Task: estimate the HSE06 result for a nearest-neighbor Si_Zn–H_i pair in ZnO (spin magnetic moments of 1 and 0 μB in charge states +2 and +1, respectively) (remark: one charge is never the lowest (negative U); the pair isn't bound at some charges).
Answer: total mass-weighted distortion ΔQ (+2/+1) 2.71 amu^½ Å and largest atomic displacement between the +2 and +1 charge states 0.52 Å

Task: estimate the r²SCAN result for Te on O's site in alpha-Al2O3 [R-3c] (net spin 1 μB at charge +1 and 0 μB at charge 0).
Answer: total mass-weighted distortion ΔQ (+1/0) 2.56 amu^½ Å and largest atomic displacement between the +1 and 0 charge states 0.20 Å

Q: What does DD-r2SCAN give for a nearest-neighbor Vac_O–H_i pair in HfZrO4 [#7] (O site, CN = 2 Hf + 1 Zr, ⟨d⟩ = 2.11 Å, M = 0 μB (q = +3) and 1 μB (q = +2)) (remark: one charge is never the lowest (negative U); the pair isn't bound at some charges)?
A: The total mass-weighted distortion ΔQ (+3/+2) is 3.58 amu^½ Å and the largest atomic displacement between the +3 and +2 charge states is 0.23 Å.

Task: estimate the r²SCAN result for a nearest-neighbor S_O–Zr_Si pair in α-quartz SiO2 (spin magnetic moments of 0 and 1 μB in charge states 0 and -1, respectively).
Answer: total mass-weighted distortion ΔQ (0/-1) 5.07 amu^½ Å and largest atomic displacement between the 0 and -1 charge states 0.37 Å

Task: estimate the DD-r2SCAN result for the point defect Co_Si in sinoite (Si2N2O) (spin magnetic moments of 6 and 5 μB in charge states +1 and 0, respectively).
Answer: total mass-weighted distortion ΔQ (+1/0) 2.07 amu^½ Å and largest atomic displacement between the +1 and 0 charge states 0.20 Å

Task: estimate the HSE06 result for an oxygen vacancy close to the interface between amorphous SiO2 and (-201) β-Ga2O3 (3.0 Å into the β-Ga2O3 layer from interface 2, site with 4 gallium neighbours) (remark: one site in one model; includes a wider rearrangement of the stack; not converged with the cell's size; this method missed its lab check; includes rebonding).
Answer: mass-weighted distortion ΔQ (+2/0) 27.8 amu^½ Å

Task: estimate the r²SCAN result for a nearest-neighbor B_Ge–Vac_Ge pair in zincblende SiGe [#216] (ordered alloy, total magnetic moment 1 μB for q = 0 and 0 μB for q = -1) (remark: the same atoms are lower as another defect; the spin is unsure).
Answer: total mass-weighted distortion ΔQ (0/-1) 4.17 amu^½ Å and largest atomic displacement between the 0 and -1 charge states 0.40 Å

Task: estimate the r²SCAN result for the point defect Ag_Zn in zincblende ZnS (spin magnetic moments of 2 and 1 μB in charge states +1 and 0, respectively) (remark: one charge would lose its carrier to a band; depends on the cell's size).
Answer: total mass-weighted distortion ΔQ (+1/0) 1.48 amu^½ Å and largest atomic displacement between the +1 and 0 charge states 0.06 Å

Q: What does HSE06 give for a nearest-neighbor Ti_Ga–Vac_O pair in monoclinic Ga2O3 (mean bond lengths 2.00 Å to the 6 O neighbours of the Ga site and 1.87 Å to the 3 Ga neighbours of the O site, net magnetization 0 μB at charge +1 and 1 μB at charge 0) (remark: the pair isn't bound at some charges)?
A: The total mass-weighted distortion ΔQ (+1/0) is 2.16 amu^½ Å and the largest atomic displacement between the +1 and 0 charge states is 0.16 Å.

Task: estimate the DD-r2SCAN result for a nearest-neighbor Al_Zn–Vac_Ga pair in InGaZnO4 [#10] (cation-ordered structure, total magnetic moment 1 μB for q = -1 and 0 μB for q = -2) (remark: one charge is never the lowest (negative U); the same atoms are lower as another defect).
Answer: total mass-weighted distortion ΔQ (-1/-2) 3.28 amu^½ Å and largest atomic displacement between the -1 and -2 charge states 0.20 Å

Task: estimate the r²SCAN result for a nearest-neighbor Sn_Hf–H_i pair in monoclinic HfO2 [#14] (M_tot = 1 μ_B at q = 0, M_tot = 0 μ_B at q = -1, metastable state at q = 0) (remark: one charge is never the lowest (negative U); it has rearranged away from the named sites).
Answer: total mass-weighted distortion ΔQ (0/-1) 3.56 amu^½ Å and largest atomic displacement between the 0 and -1 charge states 0.57 Å

Task: estimate the HSE06 result for a nearest-neighbor Be_Ga–Vac_Ga pair in GaAs (M_tot = 3 μ_B at q = -1, M_tot = 2 μ_B at q = -2, metastable state at q = -1) (remark: the spin is unsure; the pair isn't bound at some charges).
Answer: total mass-weighted distortion ΔQ (-1/-2) 2.86 amu^½ Å and largest atomic displacement between the -1 and -2 charge states 0.14 Å

Q: What does HISS give for Cu on Al's site in rhombohedral LaAlO3 [R-3c] (net spin 2 μB at charge 0 and 1 μB at charge -1)?
A: The total mass-weighted distortion ΔQ (0/-1) is 2.06 amu^½ Å and the largest atomic displacement between the 0 and -1 charge states is 0.12 Å.

Q: What does HSE06 give for the point defect Vac_O in rutile GeO2 [#136] (spin magnetic moments of 0 and 1 μB in charge states +2 and +1, respectively) (remark: one charge is never the lowest (negative U))?
A: The total mass-weighted distortion ΔQ (+2/+1) is 2.31 amu^½ Å and the largest atomic displacement between the +2 and +1 charge states is 0.21 Å.

Task: estimate the r²SCAN result for a nearest-neighbor F_C–Vac_C pair in 4H-SiC [#186] (h and k C sites, moment 1 μB for q = +2 and 0 μB for q = +1, metastable structure for q = +2) (remark: it has rearranged away from the named sites).
Answer: total mass-weighted distortion ΔQ (+2/+1) 1.92 amu^½ Å and largest atomic displacement between the +2 and +1 charge states 0.22 Å

Task: estimate the HSE06 result for N_O near the a-Al2O3/a-In3GaZn2O8 interface (z = 6.9 Å into a-In3GaZn2O8 (z = 0 at interface 1), bonding neighbors: 1 Ga, 1 In, 2 Zn) (remark: one site in one model; a metastable level; the glass itself may hold the carrier; includes a wider rearrangement of the stack; not converged with the cell's size; its depth differs with its charge; this method missed its lab check; includes rebonding).
Answer: mass-weighted distortion ΔQ (+5/+4) 22.8 amu^½ Å

Task: estimate the HISS result for a nearest-neighbor Mn_Ga–Vac_N pair in GaN (spin magnetic moments of 5 and 4 μB in charge states 0 and -1, respectively).
Answer: total mass-weighted distortion ΔQ (0/-1) 2.91 amu^½ Å and largest atomic displacement between the 0 and -1 charge states 0.22 Å

Task: estimate the HSE06 result for an O vacancy near the interface of SiO2 on strain-relaxed Si0.25Ge0.75(001) (site in the amorphous SiO2 film, 3.1 Å off interface 1, CN = 2 (Si)) (remark: one site in one model; one charge is only metastable; not converged with the cell's size; this method missed its lab check).
Answer: mass-weighted distortion ΔQ (+2/+1) 3.9 amu^½ Å

Task: estimate the HSE06 result for V_As near the Al2O3/In0.5Ga0.5As(110) interface (distance into In0.5Ga0.5As from interface 1 of 5.0 Å, interface 1 being the upper (110) face of In0.5Ga0.5As against Al2O3, neighbours 2 Ga + 2 In) (remark: one site in one model; one charge is only metastable; includes a wider rearrangement of the stack; not converged with the cell's size; this method missed its lab check; includes rebonding).
Answer: mass-weighted distortion ΔQ (-1/-3) 20.3 amu^½ Å

Task: estimate the HISS result for the point defect Pt_C in C [#227] (spin magnetic moments of 0 and 1 μB in charge states +2 and +1, respectively).
Answer: total mass-weighted distortion ΔQ (+2/+1) 1.68 amu^½ Å and largest atomic displacement between the +2 and +1 charge states 0.12 Å

Task: estimate the HISS result for the point defect Mn_Ti in tetragonal SrTiO3 (spin magnetic moments of 4 and 5 μB in charge states -1 and -2, respectively) (remark: depends on the cell's size; may include a distortion of the host itself).
Answer: total mass-weighted distortion ΔQ (-1/-2) 3.26 amu^½ Å and largest atomic displacement between the -1 and -2 charge states 0.22 Å

Task: estimate the DD-r2SCAN result for Cr on Ti's site in rutile TiO2 [P42/mnm] (net spin 2 μB at charge 0 and 3 μB at charge -1) (remark: depends on the cell's size).
Answer: total mass-weighted distortion ΔQ (0/-1) 3.12 amu^½ Å and largest atomic displacement between the 0 and -1 charge states 0.16 Å

Q: What does HSE06 give for interstitial O atom in the vicinity of the a-HfO2/a-InGa3Zn2O8 interface (located 2.5 Å from interface 1 within a-HfO2, at q = +2 bonded to 2 Hf + 1 O, at q = -2 bonded to 3 Hf + 1 Zn) (remark: one site in one model; a metastable level; the defect moves or rebonds away from this site; its depth differs with its charge; this method missed its lab check; includes rebonding)?
A: The mass-weighted distortion ΔQ (+2/+1) is 20.7 amu^½ Å.

Q: What does HSE06 give for H_i near the interfaces of HfO2 with a SiO2 interlayer on Si(110) (1.2 Å into the Si from interface 1, the upper (110) face of Si against SiO2, bonded to 1 O at charge +1, bonded to 1 Si at charge -1) (remark: one site in one model; its depth differs with its charge; this method missed its lab check; includes rebonding)?
A: The mass-weighted distortion ΔQ (+1/-1) is 7.3 amu^½ Å.

Q: What does HISS give for the point defect Hg_Mg in MgO (spin magnetic moments of 2 and 1 μB in charge states +2 and +1, respectively)?
A: The total mass-weighted distortion ΔQ (+2/+1) is 1.32 amu^½ Å and the largest atomic displacement between the +2 and +1 charge states is 0.16 Å.

Task: estimate the HSE06 result for Ge on Si's site next to Se on Si's site in diamond cubic Si [Fd-3m] (net spin 0 μB at charge +2 and 1 μB at charge +1).
Answer: total mass-weighted distortion ΔQ (+2/+1) 0.47 amu^½ Å and largest atomic displacement between the +2 and +1 charge states 0.03 Å

Task: estimate the HSE06 result for the point defect S_O in rutile SnO2 (spin magnetic moments of 1 and 0 μB in charge states +5 and +4, respectively) (remark: one charge is never the lowest (negative U); the same atoms are lower as another defect; it has rearranged away from the named sites; an unsure charge correction).
Answer: total mass-weighted distortion ΔQ (+5/+4) 7.29 amu^½ Å and largest atomic displacement between the +5 and +4 charge states 0.55 Å

Task: estimate the HISS result for interstitial Zr in monoclinic ZrO2 [P21/c] (net spin 1 μB at charge +3 and 0 μB at charge +2).
Answer: total mass-weighted distortion ΔQ (+3/+2) 2.15 amu^½ Å and largest atomic displacement between the +3 and +2 charge states 0.15 Å

Task: estimate the HSE06 result for Zn on Si's site near the interface of amorphous SiO2 on amorphous InGaZnO4 (model 2) (1.9 Å into the amorphous SiO2 from interface 2, at a site bonded to 4 O) (remark: one site in one model; a metastable level; includes a wider rearrangement of the stack; involves a charge at which the stack's own anions bond to each other; this method missed its lab check; includes rebonding).
Answer: mass-weighted distortion ΔQ (0/-1) 22.6 amu^½ Å

Task: estimate the HSE06 result for N on O's site in ZrSiO4 [I41/amd] (net spin 0 μB at charge +1 and 1 μB at charge 0) (remark: one charge is never the lowest (negative U); the same atoms are lower as another defect).
Answer: total mass-weighted distortion ΔQ (+1/0) 5.51 amu^½ Å and largest atomic displacement between the +1 and 0 charge states 0.89 Å

Task: estimate the HSE06+D3(BJ) result for interstitial H near the interface of amorphous Al2O3 on monolayer WSe2 (3.3 Å into the amorphous Al2O3 from interface 2, bonded to 1 O at charge +1, bonded to 2 Al at charge -1) (remark: one site in one model; includes a wider rearrangement of the stack; this method missed its lab check; includes rebonding).
Answer: mass-weighted distortion ΔQ (+1/-1) 17.1 amu^½ Å

Task: estimate the HSE06 result for a nearest-neighbor Al_Si–C_Si pair in β-Si3N4 (M_tot = 1 μ_B at q = 0, M_tot = 0 μ_B at q = -1, metastable state at q = -1).
Answer: total mass-weighted distortion ΔQ (0/-1) 1.26 amu^½ Å and largest atomic displacement between the 0 and -1 charge states 0.16 Å